| Formula | Symmetry | Case | Method | Remark | Result |
|---|---|---|---|---|---|
| the gas-phase protolysis WH2Cp2 + CH3C(O)OH → WH2(CH3C(O)O)Cp + CpH | - | - | PW6B95-D3(BJ)//ωB97X-D3(BJ) | the same calculation in ωB97M-V missed its lab check on activation energies; the saddle lies below the separated products | H(TS) − H(separated reactants) at 298 K on the singlet (S = 0) surface 138.0 kJ mol⁻¹ |
| hydroxylated α-Al2O3(0001), with 15.3 bridging OH per nm², then modified (added HF: 0.7 per nm²) | - | recoil ejection of F from the surface, PKA: F with 2 F–Al bonds to the surface, depth from topmost atom: 3.22 Å, direction: outward normal, cell: 1.37 nm², temperature: 0 K | PBEsol on r2SCAN geometries | not checked against measurements | ΔE for removal of neutral F to infinity (all atoms frozen) 7.84 eV |
| CoSi | P213 | interstitial S, most stable site, S taken from S2 gas | PBEsol on rescaled r2SCAN geometries | not checked against measurements; the small cell strains the interstitial, raising its energy | solution energy without ZPE correction 5.69 eV; ΔE_sol (with r2SCAN ZPE correction) 5.76 eV |
| ZnO (P63mc) with Y on 1.39% of the Zn sites (5.9×10²⁰ cm⁻³) | - | periodic array of neutral dopants, at the undoped r2SCAN lattice, no spin-orbit coupling | TASK on r2SCAN geometries | the same calculation in HSE06 missed its lab check | εF − εv 2.852 eV; doping-induced increase in optical bandgap 0.879 eV; optical (conductivity) effective mass of electrons 0.399 mₑ; plasma energy Ep without background dielectric screening 1.42 eV |
| AlAs | F-43m, cubic | PKA on the Al sublattice, 10.9 eV transferred to an atom coordinated to 4 As, single event, 144 atoms per cell, 0 K, initial momentum along [-1 1 0.2], 43° off the direction to a bonded atom, Al lying 4.0 Å downrange at a lateral offset of 0.6 Å | r²SCAN | not checked against measurements | stored energy of the relaxed damage 5.43 eV |
| beta-Si₃N₄ | - | Cd_Si center, q = -2, defect density 1×10²⁰ cm⁻³, without phonon-carrier scattering, orientational average | r2SCAN + T-matrix and Boltzmann transport | this method missed its lab check on dopants that give free carriers; the defect's scattering is probably a little low; this method makes the pure crystal's conductivity far too high | thermal resistivity increment ΔW (300 K) 14 m K/kW |
| Re_5 cluster on an h-BN monolayer | - | most stable three-dimensional or standing geometry | r2SCAN+rVV10 | - | shortest Re-Re bond length in the cluster 2.27 angstrom; d_min to surface N 2.26 angstrom; Bader net charge on the supported cluster (positive = electron-deficient) 0.48 e; sum of the Hirshfeld spin moments of the cluster atoms 2.8 μ_B; cluster adhesion energy referenced to the unrelaxed gas-phase cluster in its supported shape (positive means bound) 2.18 eV |
| bare Co(0001) slab | - | C atom (bonded to 2 H, C and I) of intact adsorbed EtI, θ = 1.19 nm⁻² | PBEsol ΔSCF on r2SCAN+rVV10 geometries | its lab check passed, but had no case like this; at best metastable, as a reacted form is lower | EB(C 1s) (EF = 0, calibrated to one experimental line) 284.18 eV |
| amorphous Ga₂O₃ | - | O atom (neighbours Ga at 1.82 Å (which has 4 O), Ga at 1.94 Å (5 O), Ga at 1.98 Å (6 O); 2.28 Å from the defect) at an O vacancy (charge +2; the missing O was bonded to 3 Ga; nearest metals Ga at 2.1 Å, Ga at 2.1 Å, Ga at 2.2 Å, Ga at 3.1 Å and Ga at 3.1 Å) | r²SCAN | not checked against measurements; a learned potential made the glass; without the cell's charged background, about 0.2 eV higher per unit of positive charge; with the core hole its sign may differ | initial-state O 1s core-level shift (CLS) from the mean O binding energy in the defect-free film 0.91 eV; defect-induced initial-state shift in the O 1s binding energy of the same atom 0.88 eV |
| an intermediate of the gas-phase ligand exchange WO2Cl2 + Al(N(CH3)2)3 → WO2(N(CH3)2)Cl + Al(N(CH3)2)2Cl | - | singlet, with both the old and the new bonds | PW6B95-D3(BJ)//ωB97X-D3(BJ) | not checked against measurements | enthalpy minus the summed enthalpies of the isolated reactants, all at 298 K -142.1 kJ mol⁻¹ |
| heavily Mg-doped InAlP₂ (P-4m2) with 3.12% substitution on the Al sublattice (3.4×10²⁰ cm⁻³) | - | neutral dopants arranged periodically in an ordered alloy, fixed undoped r2SCAN cell, without spin-orbit interaction | TASK on r2SCAN geometries | not checked against measurements | carrier group velocity at the Fermi surface divided by that of the pristine host band, corrected for the array's zone folding 0.96; spectral weight of the band crossing EF after unfolding 90 %; Mg character of the band at the Fermi surface 0.3 %; pre-doping band weight on the replaced atom at EF 0.2 % |
| the gas-phase oxidative addition Ru(cymene) + HF → RuH(cymene)F | - | cymene: p-cymene | PBE0-D3(BJ)//ωB97X-D3(BJ) (ωB97X-V for some structures) | the same calculation in ωB97M-V missed its lab check on activation energies; one step's saddle wasn't found in DFT | relative enthalpy ΔH of the singlet TS in step 2 of 2 at 298 K (separated reactants as zero) 23.0 kJ mol⁻¹ |
| aqueous cleavage of the Si-O bond of Si(OH)3-OPO(OH)2 (a cluster model of phosphosilicate glass) by F⁻ with NH4⁺ | - | associative mechanism, 3 additional explicit waters, preformed etchant complex at 1 mol/L | ωB97M-V/C-PCM//B3LYP-D4 | this method missed its lab check | largest free energy barrier at 25 °C measured from the reactants or any preceding minimum 32.8 kJ mol⁻¹; log10 of the Eyring rate constant per bond (s⁻¹) at 25 °C and 1 M preassociated etchant 7.0 |
| Mo | Im-3m, cubic | brittle cleavage along a (100) sheet of Nb solutes occupying Mo lattice sites, Nb areal density 2.52 nm⁻², i.e. 1 per 4 in-plane primitive cells, uncharged cell, interlayer spacing 1.58 Å at the cut | r2SCAN+rVV10 on r2SCAN geometries | not checked against measurements; may be of another magnetic state; r2SCAN probably overstates the clean faces' magnetism | W_sep(with Nb) − W_sep(pure) per Nb atom for rigid cleavage -0.28 eV; rigid-block cohesive strength estimated at the separation of maximum traction in r2SCAN 43.9 GPa; relative change in cohesive strength vs. the pure crystal (estimated at the r2SCAN peak-stress separation) -1.6 % |
| m-HfO₂ | - | W_Hf–Hᵢ complex, net magnetization 0 μB (q = +3), 1 μB (q = +2) | DD-r2SCAN | the pair isn't bound at some charges; such values missed their lab check | lattice relaxation energy in charge state +3, starting from the relaxed structure of charge state +2 0.94 eV; dimensionless Huang–Rhys coupling constant S for the defect relaxing in charge state +3 from its charge +2 geometry 17; effective phonon energy ħΩ in charge state +3, along the +3/+2 configuration coordinate 48 meV; lattice relaxation energy in charge state +2, starting from the relaxed structure of charge state +3 0.98 eV; dimensionless Huang–Rhys coupling constant S for the defect relaxing in charge state +2 from its charge +3 geometry 18; effective phonon energy ħΩ in charge state +2, along the +3/+2 configuration coordinate 47 meV |
| Cu(P(CH3)3) adsorbed on Al-terminated θ-CuAl2(001) precovered with 8.2 O per nm² | - | 1.83 nm² cell | rev-vdW-DF2 | the surface itself rearranges; the layer rearranges into a lower form than its reference; the layer has a lower arrangement that the search missed; the search may have missed a lower arrangement of the layer | minimum Cu(ads)-Cu(surf) bond distance 2.31 angstrom; shortest adsorbate-to-substrate Cu–Al bond distance 2.50 angstrom; d_Cu–P of the adsorbed species 2.19 angstrom; d_C–P of the adsorbed species 1.83 angstrom |